Calculated properties

MACE-MPA-0 (machine-learned potential) gives Hf substituting for Zr in ZrV2Ga4 (space group I4/mmm) (1 in 4) a substitutional energy of 0.39 eV.
DFT (PBEsol) predicts that a Ga dopant on a Co site in TiCo (space group Pm3̄m, No. 221) (1 in every 16 substituted) has an a-axis length of 2.953 Å, an average distance from the dopant site to its 8 nearest neighbors of 2.624 Å and a volume change per atom of 1.310 %.
DFT (r2SCAN) predicts that the (101̄0) FeAl₆Ge₂ surface (space group P6̄2m, No. 189) (5.8 Å thick) has a mean nearest-neighbour (NN) spacing of 2.495 Å, a slab thickness between the outermost nuclei of 4.348 Å and a shortest interatomic distance d_min of 2.412 Å.
DFT (r2SCAN) predicts that the (112̄0) HfZrC surface (space group P3m1, No. 156) (6.5 Å thick) has a workfunction of 3.18 eV.
AM05 gives SrAs₂Se₂S₂ (space group P1, No. 1) a computed band gap of 1.14 eV.
HSE12s predicts that a S dopant on an O site (site 1 of 2) in MoSn₂O₆ (space group P4₂/mnm, No. 136) (1 in every 24 substituted) has a computed largest energy gap near the Fermi level of 1.745 eV, a computed E_LUMO − E_HOMO of 1.745 eV, a cell spin magnetic moment of 8 μ_B and a largest on-site spin moment of 1.317 μ_B.
DFT-LDA gives Ti₂VSi₂Ge (space group Cmmm, No. 65) (remark: doubtful: it includes the strain energy of another functional's geometry) a ΔE_f of -0.46 eV/atom.
HISS+SOC gives YHfP₂ (space group R3̄m, No. 166) a computed band gap of 0.00 eV.
DFT-LDA predicts that Ge₂Bi₃SbTe₈ (space group Cm, No. 8) (remark: doubtful: it includes the strain energy of another functional's geometry) has a GeSb₂Te₄–GeBi₂Te₄ mixing energy (R3m endmembers as reference) of 0.373 meV/atom.
hybrid DFT (HSE06) predicts that the (112̄0) BaPdInGa surface (space group R3m, No. 160) (8.9 Å thick) has a workfunction of 3.16 eV.
DFT (r2SCAN) gives the neutral K self-interstitial in KTiF₂Cl₂ (space group P4/mmm, No. 123) (24 atoms/cell) a maximum host-atom displacement Δr_max of 1.923 Å.
DFT (r2SCAN) gives V₅O₁₂ (space group P1, No. 1) a computed E_LUMO − E_HOMO of 0.566 eV.
DFT (r2SCAN) predicts that the (110) CdSnHg₂Se₄ surface (space group Pmn2₁, No. 31) (11.4 Å thick) has an E_vac − E_VBM of 5.11 eV.
DFT (PBEsol) gives a neutral Sn vacancy in AgSn4 (space group C2/m) (30-atom cell) a DOS within ~0.4 eV of E_F of 0.453 states/eV per atom.
MS0 gives the neutral Si self-interstitial in Ca₂Pt₃NiSi₄ (space group P4̄m2, No. 115) (30 atoms/cell) a DOS within ~0.4 eV of E_F of 0.387 states/eV per atom.
DFT (PBEsol) predicts that the (100) BaPtGa₃ surface (space group I4mm, No. 107) (11.2 Å thick) has a DOS within ~0.2 eV of E_F of 0.622 states/eV per atom.